Experimentally, unstrained HfO2 (monoclinic, P21/c) has a highest zone-centre phonon of 774 cm⁻¹ (highest Raman-active mode, Raman spectroscopy).
Task: estimate the PBE result for anatase HfO2 (biaxial ε_∥ = -2%, (001) plane) (remark: without LO-TO splitting).
Answer: highest optical phonon frequency at Γ 684 1/cm

Task: estimate the SevenNet-0 (machine-learned potential) result for SnGe2Si3N8 (Pm, No. 6) (remark: without LO-TO splitting).
Answer: highest optical phonon frequency at Γ 990 1/cm